Computed values

Calculations on one Mn atom on freestanding single-layer h-BN with an isolated N monovacancy with RPBE on r2SCAN+rVV10 geometries (remark: the same calculation in r2SCAN+rVV10 missed its lab check; the top is a crossing of two electronic states) yield an energy relative to the free atom (at the transition state for passing through) of 0.36 eV and an energy relative to an adatom on the pristine sheet (at the transition state for passing through) of 0.29 eV.

With r2SCAN on HSE06 geometries, we obtain for the carbon–platinum complex (C(i)–Pt(Si)) in diamond cubic silicon (Fd-3m) (charge +1, spin 1/2, about Cs symmetry, nucleus: Si with 4 Si at 2.32 to 2.36 Å, 3.29 Å from the atom with the most spin, mean of 2 alike) (remark: the isotropic part lacks core polarization) an isotropic ²⁹Si hyperfine coupling a of -49.5 MHz and an axial ²⁹Si hyperfine coupling b (A∥ = a + 2b) of -5.99 MHz.

Calculations on an In atom (bonded to 6 O at 2.08 to 2.31 Å) in non-crystalline In–Ga–Zn oxide with [In]:[Ga]:[Zn] = 3:1:1 (defect-free quenched configuration #4) with r2SCAN with semicore states (remark: such values missed their lab check, which had only other elements; a learned potential made the glass) yield a quadrupole coupling C_Q of ¹¹⁵In of 222 MHz.

With harmonic transition-state theory on RPBE//rev-vdW-DF2, we obtain for the dissociation of adsorbed CH3CHNCH3 into adsorbed CH3CNCH3 and H on the Al/Ni-terminated NiAl(110) surface a log10 of the forward rate constant in s⁻¹ (200 °C) of 1.5, a log10 of the forward rate constant in s⁻¹ (300 °C) of 3.1, a log10 of the forward rate constant in s⁻¹ (400 °C) of 4.3, a log10 of the backward rate constant in s⁻¹ (300 °C, per site at unit coverages) of 6.9 and a log10 of the reaction probability per collision from the gas (300 °C) of -11.6.

With r2SCAN+rVV10, we obtain for one Pt adatom on pseudomorphic 2 ML Pt/Ru(0001) (remark: not checked against measurements; the added element's arrangement is assumed) a hopping diffusion barrier in the easiest direction of 0.269 eV.

Calculations on an O vacancy with added H near the interface of amorphous Al2O3 on β-Ga2O3(-201) (1.1 Å into the β-Ga2O3 from interface 1) with r2SCAN meta-GGA (remark: one site in one model; not checked against measurements) yield a binding energy (positive if bound) relative to a free H atom (charge +1 before and after) of 3.59 eV, a binding energy (positive if bound) relative to a free H atom (Fermi level at mid-gap of β-Ga2O3) of 3.23 eV and a binding energy (positive if bound) relative to a free H atom (Fermi level at the CBM of β-Ga2O3) of 1.72 eV.

With DD-PBE0, we obtain for an O vacancy in amorphous In-Ga-Zn oxide (In:Ga:Zn = 1:4:1) (174-atom sample no. 1) (remark: a learned potential made the glass; not checked against measurements; corrected for the glass's own relaxation) a transition level below conduction band (+2/0, between each charge's most stable site) of 0.13 eV.

Calculations on F-for-O substitution in a monoclinic HfO2(001) stack with Ti3AlC(001) electrodes on both sides (in m-HfO2, 8.6 Å from the outermost atomic plane of the electrode at interface 1, coordinated by 3 Hf, 7.5×10¹³ cm⁻²) with LAK (remark: one site in one model) yield a charge state at the electrode's Fermi level of 1 e.

With scalar-relativistic r2SCAN, we obtain for an isolated system of one neutral sodium atom and one neutral lanthanum atom (lowest-energy state found, separate α and β spatial orbitals) an expectation value of S² (0.5 Å apart) of 2.03, an expectation value of S² (0.6 Å apart) of 2.01, an expectation value of S² (0.7 Å apart) of 2.02, an expectation value of S² (0.8 Å apart) of 6.01, an expectation value of S² (0.9 Å apart) of 6.01 and an expectation value of S² (1 Å apart) of 6.01.

Calculations on the vacancy–nitrogen complex (V(La)–N(O)) in hexagonal lanthana (charge +1, spin 1/2, on the O site with 4 La at a mean 2.39 Å, about C1 symmetry, nucleus: La with 7 O at 2.35 to 2.61 Å and 1 N at 2.96 Å, 2.96 Å from the atom with the most spin) with r2SCAN on HSE06 geometries yield a net spin on the atom (in its Voronoi cell) of 0.005 electrons.

Calculations on the reaction HCl* → Cl* + H* on Mo(110) precovered with 5.3 C per nm² (1.12 nm² cell) with harmonic transition-state theory on rev-vdW-DF2 (remark: this method missed its lab check on clean surfaces' barriers; an adsorbed state may be short-lived; the layer has a lower arrangement that the search missed; the saddle is mainly another motion than the bond's breaking) yield a log10 of the forward rate constant in s⁻¹ (200 °C) of 12.3, a log10 of the forward rate constant in s⁻¹ (300 °C) of 12.4 and a log10 of the forward rate constant in s⁻¹ (400 °C) of 12.5.

With r2SCAN+rVV10, we obtain for lone gallium atom on a free-standing one-layer 1H-WSe2 membrane with one missing Se atom in the top face (adsorption minimum, atom coming from beneath the sheet) a Bader charge of Ga of 0.59 e, a Hirshfeld moment of Ga of 0.00 μB, a net spin moment of 1 μB and a shortest Ga-Se distance of 2.72 Å.

Calculations on a surface Al atom (bonded to 5 O; 0.7 Å below the adsorbate-free surface's top heavy atom) beside reacted AlEt3 (split into C2H5Al (on O) and 2 × C2H5 (on Al)) on clean (0001)-oriented α-Al2O3 surface (adsorption density 0.73 nm⁻²) with HSE06 ΔSCF on r2SCAN+rVV10 geometries (remark: its lab check passed, but had no case like this; other products may be lower) yield a core-level Al 2p3/2 binding-energy shift (relative to the substrate's own line) of 0.01 eV.

Calculations on h-BN (monolayer, free-standing), defect: Bi_B with HSE06 hybrid DFT (remark: the conduction band edge is a weakly bound state; such values missed their lab check) yield a transition level below conduction band (0/-1) of 0.35 eV.

Calculations on tetrakis(dimethylamido)hafnium adsorbed on a full inhibitor layer of acetylacetone (enol) (bound by Hacac → C5H7O2* + ½ H2; 2.7 per nm²) on clean Co(0001) surface (cell footprint 1.47 nm², gas pressure set to 10 Pa) with transition-state theory on optB88-vdW//r2SCAN+rVV10 (remark: not checked against measurements; with estimated vibrations) yield a log10 of the equilibrium fractional coverage by the intact molecule, ignoring reactions (250 °C) of -7.4.

With harmonic free energies on rev-vdW-DF2, we obtain for an adsorbed layer of atomic iodine on NiSi(010) (Ni/Si-terminated, cell axes b < a < c) (slab area 1.16 × 10⁻¹⁴ cm² per cell) (remark: not checked against measurements; rough, and ignores reactions) an equilibrium coverage (200 °C, under 10 Pa of I2) of 6.1 per nm², an equilibrium coverage (300 °C, under 10 Pa of I2) of 6.1 per nm² and an equilibrium coverage (400 °C, under 10 Pa of I2) of 6.1 per nm².

Calculations on beryllium-doped o-HfO2 (Pbcn), dopant content 6.25% of cation sites, compensating oxygen-vacancy content 3.12% of oxygen sites (relaxed lattice parameters and positions (zero stress), one Hf30Be2O62 SQS, no configurational averaging) with DFT (PBEsol) (remark: not checked against measurements) yield an energy relative to the polar Pca21 phase of 62.1 meV per formula unit.

Calculations on the gas-phase dissociative electron attachment e⁻ + GeF3(NH2) → GeF2(NH2)⁻ + F with PBE0-D3(BJ)//ωB97X-D3(BJ) (remark: not checked against measurements) yield a thermochemical threshold energy at 0 K of 2.48 eV.

Calculations on a Zn atom (with a share of the trapped electrons; neighbours O at 1.92, 1.95 and 2.41 Å; nearest metal Ga at 2.57 Å; 1.67 Å from the defect) at an O vacancy (charge 0; the missing O was bonded to 1 In, 2 Ga and 1 Zn; nearest metals Zn at 1.7 Å, Ga at 1.8 Å, Ga at 1.9 Å, In at 2.5 Å and Zn at 3.7 Å) in reduced-density amorphous InGaZnO4 (ρ = 5.24 g cm⁻³) with HSE06 on r2SCAN geometries (remark: such values missed their lab check; a learned potential made the glass) yield a quadrupole coupling C_Q of ⁶⁷Zn of 38.4 MHz and a field-gradient asymmetry η of 0.22.

With harmonic transition-state theory on rev-vdW-DF2, we obtain for cyclo[C(C)CHCHCHCH]* → cyclo[C(C)CCHCHCH]* + H* on Ir(111) (remark: this method missed its lab check on barriers) a log10 of the forward rate constant in s⁻¹ (200 °C) of 4.6, a log10 of the forward rate constant in s⁻¹ (300 °C) of 6.3, a log10 of the forward rate constant in s⁻¹ (400 °C) of 7.4 and a log10 of the backward rate constant in s⁻¹ (300 °C, per site at unit coverages) of 7.4.

With ωB97M-V//PBE0-D3(BJ), we obtain for the gas-phase reaction Si(CF3)(NMe2)3 → Si(CF3)(NMe2)2 + NMe2 (remark: not checked against measurements) a bond dissociation enthalpy at 298 K of 420.1 kJ/mol, a Gibbs energy of reaction at 298 K and 1 bar of 362 kJ/mol, a Gibbs energy of reaction at 500 K and 1 bar of 321 kJ/mol and a Gibbs energy of reaction at 700 K and 1 bar of 281 kJ/mol.

Calculations on silicon in an interstitial position in TiAlN2 (I4_1/amd) (atomically ordered alloy) with RPBE on r2SCAN geometries (remark: not checked against measurements; a lower, disordered structure isn't counted) yield a solution energy (against bulk Si) of 8.58 eV.

With HSE06 on r2SCAN geometries, we obtain for an O atom (bonded to 3 In and 1 Ga; 2.16 Å from the defect) at interstitial H (charge -1; as H on metal; nearest metals In at 1.8 Å, In at 2.2 Å, Ga at 2.3 Å, In at 2.6 Å and Ga at 3.5 Å) in amorphous In-Ga oxide (In:Ga = 2:1) (remark: such values missed their lab check; a learned potential made the glass; usually not the lowest form at this charge) a quadrupole coupling C_Q of ¹⁷O of -2.39 MHz.

With RPBE//rev-vdW-DF2, we obtain for the reaction SiH2F* → SiH2* + F* on Si-terminated MnP-type RhSi(011) (axes b < a < c) (remark: not checked against measurements) a reaction energy (each species adsorbed separately) of -0.22 eV.